First-principles data

amorphous InGaZnO4 of low density (4.75 g/cm³), O atom (bonded to 1 In, 1 Ga and 1 Zn; 3.98 Å from the defect) at an O vacancy holding one H (charge +1; as H on metal; the missing O was bonded to 2 In, 1 Ga and 1 Zn; nearest metals Ga at 2.0 Å, In at 2.0 Å, In at 2.5 Å, Zn at 2.8 Å and Zn at 3.5 Å)
functional: r²SCAN
remark: such values missed their lab check; a learned potential made the glass
quadrupole coupling C_Q of ¹⁷O: 4.80 MHz
field-gradient asymmetry η: 0.27

RuO4 on the siloxane-terminated α-quartz SiO2(0001) surface, coverage 0.70 per nm², intact
functional: rev-vdW-DF2//r2SCAN+rVV10
remark: not checked against measurements
adsorption energy (negative if bound): -0.26 eV